Simulation summary

1. ScAsO3 (P21/m): G₀W₀@r2SCAN, before the exciton calculated Eg (G0W0, no excitonic correction) 6.57 eV
2. Al3Ti9N6H (P-31m), NSP calculation: DFT (r2SCAN) V/N 11 Å3/atom